Computed values

formula & symmetry & system & functional & result \\
\hline
zinc-blende SiGe & - & P$_\text{Si}$-P$_\text{Ge}$ associate, an ordered alloy, charge +1, C3v symmetry & HSE06 at r2SCAN's lattice & ⟨d(P–Si)⟩ over 3 neighbours for the defect's P nearest to Si (64-site supercell, one k-point) 2.311 angstrom; ⟨d(P–Ge)⟩ over 3 neighbours for the defect's P nearest to Ge (64-site supercell, one k-point) 2.384 angstrom \\
4H-SiC & P63mc & P on C's site next to vanadium (V, which isn't a vacancy) on Si's site, 4H polytype, charge +1, Cs but nearly C3v symmetry & HSE06 at r2SCAN's lattice & ⟨d(P–Si)⟩ over 3 Si neighbors of the defect P 2.166 angstrom \\